Computed values

r2SCAN gives Hf2Co2Ga (space group Immm, no. 71) a density of states at the Fermi energy of 0.57 per eV per atom.

r2SCAN gives Sr2In17 (space group R-3m, no. 166) a density of states at the Fermi energy of 0.38 per eV per atom.

r2SCAN predicts that Y12Co5Ga (space group Immm, no. 71) has a density of states at the Fermi energy of 0.63 per eV per atom.

r2SCAN gives Y2Ni3Ge (space group P63/mmc) a density of states at the Fermi energy of 0.53 per eV per atom.

r2SCAN gives La8CoRuRh2 (space group P2/m, no. 10) a density of states at the Fermi energy of 0.77 per eV per atom.

r2SCAN predicts that La3NiIn11 (space group P4/mmm) has a density of states at the Fermi energy of 0.45 per eV per atom.

r2SCAN predicts that Pd8CuSi2 (space group C2/m, no. 12) has a density of states at the Fermi energy of 0.36 per eV per atom.

r2SCAN predicts that Sc4Ir2PdGa (space group R-3m, no. 166) has a density of states at the Fermi energy of 0.52 per eV per atom.

r2SCAN predicts that RhRuNbO6 (space group P-31c, no. 163) has a density of states at the Fermi energy of 0.30 per eV per atom.

r2SCAN+rVV10 gives SrCaNiZn (space group R3m, no. 160) a density of states at the Fermi energy of 0.59 per eV per atom.

r2SCAN predicts that Ti6Au2ON (space group Fm-3m) has a density of states at the Fermi energy of 0.42 per eV per atom.

r2SCAN gives ScZnIn2 (space group Cmcm, no. 63) a density of states at the Fermi energy of 0.31 per eV per atom.

r2SCAN predicts that Ag3Zn2In2 (space group P-1, no. 2) has a density of states at the Fermi energy of 0.24 per eV per atom.

r2SCAN predicts that Pd2AuSi4 (space group R-3m, no. 166) has a density of states at the Fermi energy of 0.27 per eV per atom.

r2SCAN gives ZrCd3 (space group Pm-3m) a density of states at the Fermi energy of 0.73 per eV per atom.

r2SCAN gives Y2Fe2Si2C (space group C2/m, no. 12) a density of states at the Fermi energy of 0.33 per eV per atom.

r2SCAN predicts that LaYAu2Ga2 (space group P-3m1) has a density of states at the Fermi energy of 0.44 per eV per atom.

r2SCAN gives Ti13Si3 (space group Pmm2, no. 25) a density of states at the Fermi energy of 0.68 per eV per atom.

r2SCAN predicts that Li2ZrAs2 (space group P-3m1) has a density of states at the Fermi energy of 0.054 per eV per atom.

r2SCAN gives Ba3EuIr2O9 (space group C2/c, no. 15) a density of states at the Fermi energy of 0.26 per eV per atom.

r2SCAN gives BaMgAu2 (space group Pnma, no. 62) a density of states at the Fermi energy of 0.50 per eV per atom.

r2SCAN gives ScRh2Sn2 (space group Pmmn, no. 59) a density of states at the Fermi energy of 0.31 per eV per atom.

r2SCAN predicts that CrMn3Ga2C2 (space group P3m1) has a density of states at the Fermi energy of 0.33 per eV per atom.

r2SCAN predicts that CaPtGe2 (space group Cmcm, no. 63) has a density of states at the Fermi energy of 0.38 per eV per atom.